Computed values

Q: What does hybrid DFT (HSE06) give for a P<sub>Si</sub> center in open-framework Si (Si24) (Wyckoff site 8f, x = 0, y = 0.03, z = 0.09)?
A: The (+1/0) CTL above the VBM is 1.00 eV and the (+1/0) CTL below the CBM is 0.03 eV.
Experimentally, Si (Fd-3m) has a defect level above the valence band of 1.056 eV (for P, donor). Experimentally, Si (cubic, Fd-3m) has a defect level below the conduction band of 45 meV (for P, 298 K, donor).

Task: estimate the PBE0 result for Na on Ca's site next to a vacancy of Ca in CaF2 [Fm-3m] (remark: the host may rearrange around Na_Ca–v_Ca(-1)).
Answer: (-1/-2) CTL above the VBM 2.92 eV

Q: What does r2SCAN+rVV10 give for the (001) surface of MnInAlSe4 [I-4] (ending in half a plane of Al over 2 Se)?
A: The filled surface-state position with respect to the VB maximum is 1.29 eV and the mean tensile surface stress (τ<sub>11</sub> + τ<sub>22</sub>)/2 is -0.1 N/m.

Task: estimate the r2SCAN+rVV10 with HSE06 band edges result for Mg vacancy in Mg2ZnTe3 [Cc] (site 4a at 0 0.08 0).
Answer: (-1/-2) CTL above the VBM 1.36 eV and (-1/-2) CTL below the CBM 1.57 eV

Task: estimate the DFT (r2SCAN) result for the (110) surface of Sr2Ge3O8 [C2/m] (ending in O over O and SrGe).
Answer: γ<sub>surf</sub> 0.60 J/m^2

Task: estimate the DFT (r2SCAN) result for the (100) surface of half-Heusler YNiBi [F-43m] (ending in Ni over YBi, from the bulk band edges).
Answer: E<sub>vac</sub> − E<sub>CBM</sub> 3.41 eV

Q: What does hybrid DFT (HSE06) give for the (11-20) surface plane of CsNdO<sub>2</sub> [P6<sub>3</sub>/mmc] (top layer CsNdO<sub>2</sub>, then CsNdO<sub>2</sub>, from the bulk band edges) (remark: 4f levels left out)?
A: The ionisation energy is 3.65 eV.

Task: estimate the r2SCAN+U result for the (110) surface plane of ZnVO<sub>3</sub> [Cmcm] (top layer Zn, then 3 O).
Answer: filled surface-state position with respect to the VB maximum 0.12 eV, energy of the lowest unoccupied surface state below the CBM 0.12 eV and mean tensile surface stress (τ<sub>11</sub> + τ<sub>22</sub>)/2 -1.2 N/m

Task: estimate the r2SCAN with HSE06 band edges result for a Li<sub>Ca</sub> center in β-CaSiO<sub>3</sub> [P-1] (Wyckoff position 2i (0.03, 0.25, 0.01), at the chemical potential limit that most favours the defect) (remark: further charges may be stable).
Answer: formation energy at the VBM for charge state 0 1.70 eV and formation energy at the VBM for charge state -1 3.72 eV

Task: estimate the r2SCAN with HSE06 band edges result for vanadium on the barium site in Ba<sub>2</sub>Si [Pnma] (growth environment most conducive to this defect, lattice site 4c (0.15, 0.25, 0.58)).
Answer: energy of defect formation with the Fermi level at the gap centre 2.29 eV

Q: What does hybrid DFT (HSE06) give for the (001) surface plane of C<sub>2</sub>H<sub>2</sub>AgClN<sub>2</sub>S<sub>2</sub> [P2<sub>1</sub>2<sub>1</sub>2<sub>1</sub>] (top layer H, then N, from the bulk band edges)?
A: The ionisation energy is 6.62 eV.

Q: What does DFT (r2SCAN) give for a neutral Vac<sub>N</sub> center in HfZr<sub>4</sub>N [C2/c] (N-rich)?
A: The defect formation energy without geometry optimisation is 4.15 eV and the change in net magnetisation is 0.0 μB.

Q: What does DFT (r2SCAN) give for a neutral W vacancy in hexagonal WC [P-6m2] (W-rich)?
A: The formation enthalpy is 6.46 eV.

Task: estimate the r2SCAN+rVV10 with HSE06 band edges result for a Ni<sub>Mg</sub> center in Mg<sub>2</sub>CdSeS<sub>2</sub> [Cmc2<sub>1</sub>] (in the growth regime where the defect forms most readily).
Answer: formation energy at the VBM for charge state +2 0.38 eV, formation energy at the VBM for charge state +1 -0.13 eV, formation energy at the VBM for charge state 0 0.61 eV, formation energy at the VBM for charge state -1 3.41 eV and formation energy at the VBM for charge state -2 7.62 eV

Task: estimate the DFT (r2SCAN) result for the (10-11) surface of rhombohedral YOF [R-3m] (ending in F over Y).
Answer: calculated band gap energy at the crystal face 5.28 eV

Task: estimate the DFT (r2SCAN) result for the (110) surface of LiInW2O8 [C2/c] (ending in O over O, from the bulk band edges).
Answer: ionisation energy 8.90 eV